Q: What does PET-OMat-S (machine-learned potential) give for tetragonal In1 Sb1 Sn1 (I4mm, #107) (remark: without LO-TO splitting)?
A: The highest-frequency Γ mode without LO–TO splitting is 91 cm-1.